{"formula": "RuB", "sg": "P-6m2, #187", "case": "-0.8% uniaxial deformation along [11-20]", "xc": "optB88-vdW", "density of states within about 0.2 eV of the Fermi level [states/eV per atom]": 0.286, "mean Fermi velocity [10⁵ m/s]": 6.452, "energy relative to the unstrained cell [meV/atom]": 0.824, "uniaxial stress, positive in tension [GPa]": -3.378}